gaseous Fe(CO)4, name: tetracarbonyliron / CCSD(T)//ωB97X-D3(BJ) (remark: not checked against measurements; a ground state's spin is unsure) / IE_v: 8.18 eV
gaseous MoCp(OMe)2, name: (cyclopentadienyl)dimethoxomolybdenum / B2GP-PLYP-D3(BJ)//ωB97X-D3(BJ) (remark: not checked against measurements) / IE_v: 5.98 eV / adiabatic ionization energy: 5.50 eV / EA_ad: 0.74 eV / vertical detachment energy of the anion: 1.11 eV
gaseous W(CO)2(N2), name: dicarbonyl(dinitrogen)tungsten / PBE0-D3(BJ)//ωB97X-D3(BJ) (remark: not checked against measurements) / IE_v: 7.76 eV / adiabatic ionization energy: 7.70 eV / vertical electron affinity: 1.71 eV / EA_ad: 1.78 eV / vertical detachment energy of the anion: 1.83 eV
gaseous SbCl4, name: antimony tetrachloride / ωB97M-V//ωB97X-D3(BJ) (remark: not checked against measurements) / IE_v: 9.41 eV / adiabatic ionization energy: 8.18 eV / vertical electron affinity: 3.54 eV / EA_ad: 4.48 eV / vertical detachment energy of the anion: 5.03 eV
gaseous MoCp(allyl), name: (allyl)(cyclopentadienyl)molybdenum / B2GP-PLYP-D3(BJ)//ωB97X-D3(BJ) (remark: not checked against measurements; a ground state's spin is unsure) / IE_v: 6.43 eV / adiabatic ionization energy: 6.06 eV / EA_ad: 0.95 eV / vertical detachment energy of the anion: 0.98 eV
gaseous HfMe(NMe2), name: (dimethylamido)(methyl)hafnium / r²SCAN-D4//ωB97X-D3(BJ) (remark: not checked against measurements; the spin-orbit correction may lower a closed shell slightly too much) / IE_v: 6.17 eV / adiabatic ionization energy: 5.90 eV
gaseous mmp, name: 1-methoxy-2-methyl-2-propoxyl radical / ωB97M-V//ωB97X-D3(BJ) (remark: not checked against measurements) / IE_v: 9.20 eV / adiabatic IE with rearrangement upon ionization: 5.46 eV / vertical electron affinity: 1.75 eV / vertical detachment energy of the anion: 2.07 eV
gaseous ZnF(NH2), name: amidofluorozinc / B2GP-PLYP-D3(BJ)//ωB97X-D3(BJ) (remark: not checked against measurements) / IE_v: 10.02 eV / adiabatic ionization energy: 9.57 eV / EA_ad: 0.24 eV / vertical detachment energy of the anion: 1.32 eV
gaseous TeO2F2, name: difluorodioxotellurium / PBE0-D3(BJ)//ωB97X-D3(BJ) (remark: not checked against measurements) / IE_v: 12.50 eV / adiabatic ionization energy: 12.02 eV / vertical electron affinity: 2.11 eV / vertical detachment energy of the anion: 4.99 eV
gaseous PO2H, name: hydridodioxophosphorus / ωB97M-V//ωB97X-D3(BJ) (remark: not checked against measurements) / IE_v: 12.82 eV / adiabatic ionization energy: 12.31 eV / EA_ad: 1.18 eV / vertical detachment energy of the anion: 2.22 eV
gaseous TeOF3, name: trifluorooxotellurium / r²SCAN-D4//ωB97X-D3(BJ) (remark: not checked against measurements) / IE_v: 12.11 eV / vertical electron affinity: 3.53 eV / vertical detachment energy of the anion: 5.10 eV
gaseous Si(CH2SiMe3)F3, name: trifluoro(trimethylsilylmethyl)silane / B2GP-PLYP-D3(BJ)//ωB97X-D3(BJ) (remark: not checked against measurements) / IE_v: 10.78 eV / adiabatic ionization energy: 9.59 eV
gaseous AcOnBu, name: butyl acetate / PBE0-D3(BJ)//ωB97X-D3(BJ) / IE_v: 10.04 eV
gaseous CCl3I, name: trichloroiodomethane / B2GP-PLYP-D3(BJ)//ωB97X-D3(BJ) / IE_v: 9.81 eV
gaseous W(OH), name: hydroxotungsten / r²SCAN-D4//ωB97X-D3(BJ) (remark: not checked against measurements; a ground state's spin is unsure) / IE_v: 7.08 eV / adiabatic ionization energy: 7.03 eV / vertical electron affinity: 0.93 eV / EA_ad: 1.01 eV
gaseous TiCl(OH)3, name: chlorotrihydroxotitanium / ωB97M-V//ωB97X-D3(BJ) (remark: not checked against measurements) / IE_v: 11.09 eV / adiabatic ionization energy: 10.50 eV / vertical electron affinity: 0.19 eV / EA_ad: 1.28 eV / vertical detachment energy of the anion: 2.09 eV
gaseous WO2(NH2)2, name: diamidodioxotungsten / ωB97M-V//ωB97X-D3(BJ) (remark: not checked against measurements) / IE_v: 10.06 eV / adiabatic ionization energy: 9.91 eV / EA_ad: 0.72 eV / vertical detachment energy of the anion: 2.20 eV
gaseous [InH3]2, name: indium trihydride dimer / ωB97M-V//ωB97X-D3(BJ) (remark: not checked against measurements) / IE_v: 10.74 eV / adiabatic IP (cation fragments into a weakly bound complex): 7.91 eV / adiabatic EA with rearrangement of the anion: 0.94 eV / vertical detachment energy of the rearranged anion: 3.06 eV
gaseous AsH(NMe2), name: (dimethylamido)hydridoarsenic / B2GP-PLYP-D3(BJ)//ωB97X-D3(BJ) (remark: not checked against measurements) / IE_v: 6.80 eV / adiabatic ionization energy: 6.68 eV / vertical electron affinity: 0.31 eV / EA_ad: 0.85 eV / vertical detachment energy of the anion: 1.15 eV
gaseous SiF3(SH), name: trifluoro(sulfanyl)silane / B2GP-PLYP-D3(BJ)//ωB97X-D3(BJ) (remark: not checked against measurements) / IE_v: 11.11 eV / adiabatic ionization energy: 10.57 eV / EA_ad (anion is a loosely bound fragment complex): 0.06 eV / VDE of the anionic complex of weakly interacting fragments: 3.35 eV
gaseous TiF2(OH)2, name: difluorodihydroxotitanium / PBE0-D3(BJ)//ωB97X-D3(BJ) (remark: not checked against measurements) / IE_v: 12.22 eV / adiabatic ionization energy: 11.32 eV / vertical electron affinity: 0.12 eV / EA_ad: 0.87 eV / vertical detachment energy of the anion: 1.82 eV
gaseous GaH3(AsH3), name: (arsine)trihydridogallium / ωB97M-V//ωB97X-D3(BJ) (remark: not checked against measurements) / IE_v: 10.31 eV / adiabatic ionization energy: 9.21 eV / EA_ad (anion is a loosely bound fragment complex): 0.51 eV / VDE of the anionic complex of weakly interacting fragments: 2.56 eV
gaseous BBr3(SMe2), name: tribromo(dimethyl sulfide)boron / PBE0-D3(BJ)//ωB97X-D3(BJ) (remark: not checked against measurements) / IE_v: 9.12 eV / EA_ad (anion is a loosely bound fragment complex): 0.91 eV / VDE of the anionic complex of weakly interacting fragments: 4.29 eV
gaseous Te(SiH3)2, name: bis(silyl)tellurium / B2GP-PLYP-D3(BJ)//ωB97X-D3(BJ) (remark: not checked against measurements) / IE_v: 8.47 eV / adiabatic ionization energy: 8.15 eV / EA_ad: 0.19 eV / vertical detachment energy of the anion: 1.67 eV
gaseous HfEt, name: ethylhafnium / B2GP-PLYP-D3(BJ)//ωB97X-D3(BJ) (remark: not checked against measurements) / IE_v: 6.27 eV / adiabatic IE with rearrangement upon ionization: 6.26 eV
gaseous CoH2F, name: fluorodihydridocobalt / r²SCAN-D4//ωB97X-D3(BJ) (remark: not checked against measurements; the double hybrid and the other functionals disagree; a ground state's spin is unsure; a species has a lower, rearranged form) / IE_v: 9.69 eV
gaseous CF4, name: carbon tetrafluoride / PBE0-D3(BJ)//ωB97X-D3(BJ) / IE_v: 15.52 eV
gaseous Zn(EtCp)2, name: bis(ethylcyclopentadienyl)zinc / B2GP-PLYP-D3(BJ)//ωB97X-D3(BJ) (remark: not checked against measurements) / IE_v: 7.40 eV / adiabatic ionization energy: 7.06 eV / adiabatic EA with rearrangement of the anion: 0.48 eV / vertical detachment energy of the rearranged anion: 1.79 eV
gaseous Zr(NEtMe)2, name: bis(ethylmethylamido)zirconium / B2GP-PLYP-D3(BJ)//ωB97X-D3(BJ) (remark: not checked against measurements; a ground state's spin is unsure) / IE_v: 5.49 eV / adiabatic IE with rearrangement upon ionization: 4.94 eV
gaseous MgI(NH2), name: amidoiodomagnesium / CCSD(T)//ωB97X-D3(BJ) (remark: not checked against measurements) / IE_v: 9.05 eV / adiabatic ionization energy: 8.84 eV / vertical electron affinity: 0.23 eV / EA_ad: 0.79 eV / vertical detachment energy of the anion: 1.49 eV
gaseous IrF3, name: iridium trifluoride / r²SCAN-D4//ωB97X-D3(BJ) (remark: not checked against measurements) / IE_v: 10.76 eV / vertical electron affinity: 2.38 eV
gaseous InPhCl2, name: dichloro(phenyl)indium / B2GP-PLYP-D3(BJ)//ωB97X-D3(BJ) (remark: not checked against measurements) / IE_v: 9.72 eV / adiabatic ionization energy: 9.38 eV / vertical electron affinity: 0.36 eV / EA_ad: 1.71 eV / vertical detachment energy of the anion: 2.74 eV